Calculations on the reaction NH2* + aniline → NHPh* + NH3 on α-cristobalite SiO2(101) with 4.9 NH2 per nm² (1.63 nm² cell, gas at 10 Pa) with transition-state theory on optB88-vdW//r2SCAN+rVV10 (remark: not checked against measurements; the slab has a lower form; the surface is metastable, as it has a lower form) yield an Arrhenius activation energy for desorption of the gaseous product at 250 °C of 0.34 eV and a common logarithm of k_des in s⁻¹ for the volatile product at 250 °C of 11.8. With r2SCAN, we obtain for a free-standing 0.84 nm thick (001) film of nickel monosilicide in Pnma (12 atomic layers, Si termination top and bottom, bulk-truncated d12(Si–Ni) = 0.59 Å, ordered N adatoms (5.9 nm⁻²) on the top face only, 300 K, I ∥ [100]) (remark: not checked against measurements; for the clean film: a slightly lower magnetic state may exist) a ballistic conductance relative to the clean film along the same crystal direction of 0.896. With r2SCAN+rVV10 with HSE06 band edges, we obtain for Cl on Se's site in gamma-InSe in R3m (on the 3a site with 3 In neighbours at a mean 2.65 Å, with the pure elements as reservoirs) (remark: not checked against measurements) an E_form (EF at midgap) of -0.13 eV and a defect charge state q (EF at midgap) of 1 e. Calculations on the gas-phase ion-pair formation e⁻ + Ga(NHMe) → Ga⁺ + NHMe⁻ + e⁻ with ωB97M-V//ωB97X-D3(BJ) (remark: not checked against measurements) yield a thermochemical threshold at 0 K of 8.83 eV. With ωB97M(2)//PBE0-D3(BJ), we obtain for the gas-phase reaction cyclo[CH2CH2CH2CH2CH2CH2CHCH] → cyclo[CH2CH2CH2CH2CH2CHCHCH] + H (remark: not checked against measurements) a ΔH_298K of reaction of 352.3 kJ mol⁻¹. With scalar-relativistic LDA, we obtain for the isolated neutral Al–Mo diatomic system (lowest-energy state found, with respect to the isolated atoms) (remark: not checked against measurements) a potential energy of interaction with the atoms 1.1 Å apart of 63.78 eV, a potential energy of interaction with the atoms 1.2 Å apart of 40.88 eV, a potential energy of interaction with the atoms 1.3 Å apart of 25.88 eV, a potential energy of interaction with the atoms 1.4 Å apart of 16.21 eV, a potential energy of interaction with the atoms 1.5 Å apart of 9.929 eV and a potential energy of interaction with the atoms 1.6 Å apart of 5.808 eV. Calculations on a surface Ru atom (bonded to H and 9 Ru; level with the adsorbate-free surface's top heavy atom; one of 6 alike) beside reacted PH3 (split into P (on Ru) and 3 × H (on Ru)) on bare Ru(0001) surface (coverage 0.99 × 10¹⁴ cm⁻²) with PBEsol ΔSCF on r2SCAN+rVV10 geometries (remark: its lab check passed, but had no case like this; other products may be lower) yield a Ru 3d5/2 binding energy (referenced to the Fermi level, calibrated to one measured line) of 279.71 eV and a Ru 3d5/2 binding energy shift relative to the substrate peak of -0.28 eV. Calculations on Mo(CO)6 adsorbed on a full inhibitor layer of butanal (bound by butanal → C4H7O* + ½ H2; 5.9 per nm²), less one molecule per cell, on pristine Mo(110) (surface cell area 1.54 nm²) with r2SCAN+rVV10 yield a shortest distance from the molecule's O to an inhibitor's H of 2.57 angstrom, a Mo height of the precursor above the pristine layer's top heavy atom of 2.0 angstrom and a net molecular charge in the adsorbed state (Bader partitioning) of -0.03 e.